CdSn5S6 (Pm), neutral Cd antisite on the Sn site (site 3 of 5), 24-atom cell, from the pure elements by LDA (remark: doubtful: it includes the strain energy of another functional's geometry) → defect formation energy 0.54 eV